Computed values

Task: estimate the PBEsol result for the band of the rock of CH3 bonded to Si (mixed with the antisymmetric Si-C stretch of CH3 bonded to Si; the 2nd highest in wavenumber of 3 such; 2 modes per cell) at the reacting site before the step O-SiMe3* + AlMe2(OiPr) → O-AlMe(OiPr)* + SiMe4 (earlier: SiMe3(NMe2) binds at O-H and loses NMe2 as HNMe2) on (101)-oriented alpha-cristobalite SiO2 with 4.9 Q3 Si-OH surface sites per nm² (in-plane cell area of 1.6 nm²) (remark: such values missed their lab check in r2SCAN+rVV10).
Answer: harmonic wavenumber (intensity-weighted mean) 740 cm-1